Computed values

Formula, Symmetry, System, Method, Result, expt.
RbScTeS, R-3m, -, r2SCAN+rVV10, energy of formation -1.7 eV per atom, -
Zr3In, Pm-3n, -, DFT (r2SCAN), density 7.18 g/cm³; energy above competing phases 15 meV/atom; cohesive energy 5.15 eV/atom; states at Fermi level 1.06 per eV per atom, -
BaTi(PO4)2, C2/m, (11-2) surface, DFT (r2SCAN), surface energy 0.6 J/m², -
La3RhC4, Immm, (010)-oriented surface, r2SCAN+rVV10, work function 2.8 eV, -
strontium hexafluorotitanate, P42/mcm, -, hybrid DFT (HSE06), theoretical band gap 6.9 eV, -
zinc-blende AlAs, F-43m, -, hybrid DFT (HSE06), theoretical band gap 2.1 eV, "band gap 2.16 eV (cubic, indirect)"
KCa2Ni2Ru4Si2P4, I4/mmm, -, DFT (r2SCAN), volume 17 Å³ per atom, -
aluminate sodalite Sr4Al6O12S, -, -, hybrid DFT (HSE06), theoretical band gap 4.5 eV, -
Ta2NbB6, R-3m, -, DFT (r2SCAN), energy of formation -0.7 eV per atom, -
Rb4LiSc2CuP4, P-42m, (001)-oriented surface, "HSE06, as a correction to r2SCAN+rVV10", ionisation energy by HSE06 1.48 eV; electron affinity by HSE06 at the most stable face -0.58 eV, -
BaIrSb2, Cmcm, (110) surface, DFT (r2SCAN), work function 2.8 eV, -
CsAuTeSe2, C2/m, -, r2SCAN+rVV10, density 6.14 g/cm³; cohesive energy 3.04 eV/atom, -